α-cristobalite SiO2(101) with 4.9 single silanols per nm², Cl atom (in Cl3HfMgO; bonded to Hf; accepting an H bond from O; one of 2 alike) of the adsorbed product of the step Mg-O-H* + HfCl4 → Mg-O-HfCl3* + HCl (earlier: MgCp2 binds at O-H and loses Cp as CpH, then H2O replaces the grafted group's Cp with OH, releasing CpH), coverage 0.61 per nm² by PBEsol ΔSCF on r2SCAN+rVV10 geometries (remark: not checked against measurements; the product may have lower forms) → Cl 2p3/2 XPS chemical shift referenced to the Cl atom bonded to Hf in the free HfCl<sub>4</sub> molecule -1.02 eV
hydroxylated α-Al<sub>2</sub>O<sub>3</sub>(0001) termination with 15.3 μ-OH/nm², Cl atom (bonded to Mo; one of 3 alike) of intact adsorbed MoOCl4, coverage = 0.73/nm2 by HSE06 ΔSCF on r2SCAN+rVV10 geometries (remark: not checked against measurements; a bond of the surface opens; less sure, as electrons probably drifted into a level that the hole pulls down; a charge-transfer final state, so the main line may lie higher) → Cl 2p3/2 XPS chemical shift referenced to the Cl atom bonded to Mo in the free MoOCl<sub>4</sub> molecule -2.92 eV